DFT results

Crystal  Case  Theory  Remark  Gain of s electrons in the atom's sphere (relative to the same atom without the defect)
amorphous Ga-Zn oxide (Ga:Zn = 1:2)  Zn atom (with a share of the trapped electrons; neighbours O at 1.99, 2.04 and 2.06 Å; nearest metal Ga at 2.57 Å; 1.63 Å from the defect) at an O vacancy (charge 0; the missing O was bonded to 1 Ga and 2 Zn; nearest metals Ga at 1.5 Å, Zn at 1.6 Å, Zn at 2.0 Å, Ga at 3.1 Å and Zn at 3.6 Å)  DFT-r2SCAN  a learned potential made the glass  0.05